DFT results

crystal	space group	case	theory	remark	result
bare (0001) surface of β-Si₃N₄ in a reconstructed form	-	one impact of a neutral 5 eV Cl atom, incidence angle 0° from the normal, aimed 0.1 Å from the highest Si, line passing an Si (0.6 Å below the top) at 0.10 Å and an N (at the top) at 1.66 Å, 0 K	r²SCAN+rVV10 on r²SCAN geometries	not checked against measurements; one trajectory, not a mean	irreversible energy change: relaxed slab with the Cl and all ejecta at rest, over the untouched slab and the free projectile -1.46 eV
α-Al₂O₃	R-3c	Y_Al–La_Al pair, charge +2, spin 1, about C1 symmetry, nucleus: Y with 9 O at 2.03 to 2.83 Å, part of the defect, 6.12 Å from the atom with the most spin	PBEsol on HSE06 geometries	-	Voronoi spin population of the atom -0.003 electrons
monoclinic HfO₂(-111) with hydroxyl coverages of 2.3 OH/nm² (terminal) and 2.3 OH/nm² (bridging)	-	reaction O-H* + Cu(dmap)2 → O-Cu(dmap)* + Hdmap (first ligand exchange; dmap = 1-dimethylamino-2-propoxo), surface supercell of 1.31 nm²	transition-state theory on HSE06-D3(BJ)//r²SCAN+rVV10	r2SCAN+rVV10 missed its lab check on barriers; the products lie above the transition state	log10(k/s⁻¹) from the adsorbed state at 100 °C 11.2; log10(k/s⁻¹) from the adsorbed state at 200 °C 11.5; log10(k/s⁻¹) from the adsorbed state at 300 °C 11.7; log10(k/s⁻¹) from the adsorbed state at 400 °C 11.9
gaseous VO(OEt)3⁻	-	doublet, anion of: triethoxooxovanadium	ωB97X-D3(BJ)	-	minimum V–O distance between central atom and ligand 1.603 Å; longest V–O distance from the central atom to a ligand 1.884 Å; smallest angle between two V–O bonds at the same V atom 98 degrees; largest angle subtended at V by two O atoms 118 degrees
GaN(0001):Cl (3 Cl per 4 top Ga)	-	reaction Ga* + Cl* + CF3COOH(g) → Ga(CF3COO)* + HCl(g) at a top Ga atom (originally bonded to 3 N and 2 Cl), cell area 1.05 nm²	rev-vdW-DF2//r²SCAN+rVV10	not checked against measurements; the polar slab has an unscreened field	ΔE of ligand uptake -0.46 eV
cubic ordered Ga₀.₂₅Al₀.₇₅P	P-43m	W_Al center, chemically ordered alloy	r²SCAN with HSE06 band edges	spin-orbit coupling matters here, and is left out; less sure for a partly filled d or f shell; a charge may not be stable	transition level ε(+2/+1) measured from the VBM 0.14 eV; transition level ε(+2/+1) measured down from the CBM 2.17 eV
the aqueous cleavage of the Si-N bond of SiF2-NH in the ring SiF2NH(SiH2NH)3 (a cluster model of silicon nitride) by OH⁻	-	3 further explicit waters, etchant at 1 mol/L, associative path	ωB97M-V/SMD//B3LYP-D4	this method missed its lab check	electronic energy of the reactant complex relative to the isolated reactants -49.5 kJ/mol; electronic energy of the first transition state (Si-O bond formation) relative to the separated reactants -27.4 kJ/mol; electronic energy of intermediate 1 (adduct) referenced to the infinitely separated reactants -48.1 kJ/mol; electronic energy of the second saddle point (2 H transferred) relative to the separated-reactant asymptote -46.5 kJ/mol; electronic energy of the second reaction intermediate (adduct) measured from the reactants at infinite separation -134.0 kJ/mol; relative electronic energy of TS3 (H transfer, separated reactants set to zero) -70.0 kJ/mol
protonolysis reaction WOCl₄(g) + CH₃CH₂OH(g) → WO(CH₃CH₂O)Cl₃(g) + HCl(g)	-	-	transition-state theory with Eckart tunneling on r²SCAN-D4//ωB97X-D3(BJ)	the same calculation in ωB97M-V missed its lab check on rates; overstated, as the saddle lies below the reactants	base-10 logarithm of the limiting high-pressure rate constant k_∞ in cm³ molecule⁻¹ s⁻¹ at 100 °C -12.3; base-10 logarithm of the limiting high-pressure rate constant k_∞ in cm³ molecule⁻¹ s⁻¹ at 200 °C -12.8; base-10 logarithm of the limiting high-pressure rate constant k_∞ in cm³ molecule⁻¹ s⁻¹ at 300 °C -13.1; base-10 logarithm of the limiting high-pressure rate constant k_∞ in cm³ molecule⁻¹ s⁻¹ at 400 °C -13.3
non-crystalline In–Ga–Zn oxide with [In]:[Ga]:[Zn] = 2:3:1	-	Ga atom (bonded to 4 O at 1.80 to 1.92 Å) (the higher in coupling of 2 such), defect-free, melt-quenched sample 3	LAK on r²SCAN geometries	such values missed their lab check; a learned potential made the glass	NQCC C_Q for Ga-71 22.4 MHz
ZrS₂-supported SnSSe layer (Se-Sn-S bottom to top) in AbC CbA registry	-	stacking listed bottom to top, anions in uppercase, layers strained to a common in-plane lattice constant	HSE06-D3(BJ) on r²SCAN+rVV10 geometries	not checked against measurements; sensitive to the layer spacing, which this method didn't relax	E − E(AbC AcB) 114.72 meV per unit cell
alpha-TeO₂	P4₁2₁2	Ba_Te center	r²SCAN with HSE06 band edges	such peaks were too low in GaN	PL peak position for radiative electron capture by the 0 charge state 1.16 eV
vacant arsenic site near the boundary between the Al₂O₃ overlayer and gallium-terminated GaAs(001)	-	interface 1 (Al₂O₃ on the upper cation-terminated (001) face of GaAs), 1.7 Å into GaAs, bonded to 4 Ga	hybrid DFT (HSE06)	one site in one model; a metastable level; the defect moves or rebonds away from this site; this method missed its lab check; includes rebonding	E_T,vert(-2→-3) − E_V(GaAs) 0.80 eV; lattice relaxation energy following the vertical -2 → -3 transition 0.20 eV; E_T,vert(-3→-2) − E_V(GaAs) 0.41 eV; lattice relaxation energy following the vertical -3 → -2 transition 0.19 eV; ΔQ = (Σ m_i ΔR_i²)^½ between charge states -2 and -3 9.1 amu^½ Å